{"formula": "CrAm2O4", "sg": "I4/mmm", "xc": "r²SCAN+U", "O 2p orbital occupancy per atom": 4.9, "centroid of the occupied O 2p PDOS (E_F = 0) [eV]": -4.91}